First-principles data

compound; case; theory; remark; result
amorphous Ga-Zn mixed oxide with a molar Ga-to-Zn ratio of 5:1; "Ga atom (bonded to 4 O; 2.97 Å from the defect) at an O vacancy with one H 4.0 Å away (charge +1; as H on metal; the missing O was bonded to 3 Ga; the metals nearest to the vacant site are Ga at 1.7 Å, Ga at 2.1 Å, Ga at 2.4 Å, Ga at 3.0 Å and Ga at 3.4 Å)"; LAK on r2SCAN geometries; "such values missed their lab check; a learned potential made the glass; includes a lasting rearrangement of the glass"; ⁷¹Ga quadrupolar coupling constant C_Q 40.8 MHz
amorphous In-Ga mixed oxide with a molar In-to-Ga ratio of 1:5; "Ga atom (neighbours O at 1.81, 1.82, 1.89 and 1.93 Å; nearest metal Ga at 2.79 Å; 2.06 Å from the defect) at an O vacancy (charge +2; the missing O was bonded to 3 Ga; nearest metals Ga at 1.7 Å, Ga at 2.1 Å, Ga at 2.2 Å, Ga at 2.5 Å and Ga at 3.3 Å)"; HSE06 on r2SCAN geometries; "such values missed their lab check; a learned potential made the glass"; "⁷¹Ga quadrupolar coupling constant C_Q 25.4 MHz; electric field gradient asymmetry parameter 0.84"
amorphous phase of In-Ga-Zn-O with 1:4:1 cation stoichiometry; Ga atom (bonded to 5 O at 1.88 to 2.12 Å), quenched structure 4, no defects; LAK on r2SCAN geometries; "such values missed their lab check; a learned potential made the glass; the sign means little, as η is near 1"; ⁷¹Ga quadrupolar coupling constant C_Q -10.0 MHz
amorphous In-Ga mixed oxide with a molar In-to-Ga ratio of 1:2; "Ga atom (bonded to 4 O; 3.99 Å from the defect) at interstitial H (charge -1; as a hydroxyl; nearest metals Ga at 2.4 Å, In at 2.6 Å, Ga at 2.7 Å, Ga at 2.8 Å and Ga at 3.1 Å)"; HSE06 on r2SCAN geometries; "such values missed their lab check; a learned potential made the glass; metals trap two of the electrons, and in HSE06 such forms are almost never as stable as charge +1; includes a lasting rearrangement of the glass"; ⁷¹Ga quadrupolar coupling constant C_Q 23.6 MHz
glassy Ga2O3; "Ga atom (bonded to 4 O; 3.34 Å from the defect) at an O vacancy (charge 0; the missing O was bonded to 3 Ga; nearest metals Ga at 1.4 Å, Ga at 1.8 Å, Ga at 2.2 Å, Ga at 2.8 Å and Ga at 3.0 Å)"; HSE06 on r2SCAN geometries; "such values missed their lab check; a learned potential made the glass; the sign means little, as η is near 1"; ⁷¹Ga quadrupolar coupling constant C_Q 18.1 MHz
amorphous In-Ga-Zn oxide (In:Ga:Zn = 2:3:1); "Ga atom (bonded to 4 O; 3.81 Å from the defect) at interstitial H (charge +1; as a hydroxyl; nearest metals Ga at 2.4 Å, In at 2.5 Å, Ga at 2.5 Å, Ga at 2.8 Å and Ga at 3.0 Å)"; HSE06 on r2SCAN geometries; "such values missed their lab check; a learned potential made the glass; includes a lasting rearrangement of the glass"; ⁷¹Ga quadrupolar coupling constant C_Q -12.8 MHz
amorphous Ga-Zn oxide (Ga:Zn = 2:1); "Ga atom (bonded to 5 O; to 4 O without the defect; 3.38 Å from the defect) at an O vacancy (charge +2; the missing O was bonded to 2 Ga and 1 Zn; nearest metals Ga at 1.9 Å, Ga at 2.2 Å, Zn at 2.5 Å, Ga at 3.4 Å and Ga at 3.5 Å)"; r2SCAN; "such values missed their lab check; a learned potential made the glass"; "⁷¹Ga quadrupolar coupling constant C_Q 23.2 MHz; electric field gradient asymmetry parameter 0.77"